First-principles data

Ba2YMoO6 in Fm-3m was studied in r2SCAN meta-GGA, where its bulk modulus equals 149 GPa.
Within r2SCAN meta-GGA, TiTcO4 in C2/m is found to have a largest atomic moment of 1.28 μB, a magnetisation of 0.00 T and a lead of parallel spins over the best other order of -198 meV per magnetic atom.
Within a learned potential, Reuss's bound at 300 K, on a structure that the potential relaxed and DFT didn't, rhombohedral Zr2MgYSrN5 in R3m is found to have a Reuss bulk modulus at 300 K by a learned potential of 164.7 GPa.
Within r2SCAN meta-GGA, monoclinic HfRhAg2O5 in P21 (remark: the magnetic order is undecided) is found to have a largest atomic moment of 0.70 μB, a magnetisation of 0.03 T, a size of the spin polarisation at Fermi level of 11 % and a lead of parallel spins over the best other order of -6 meV per magnetic atom.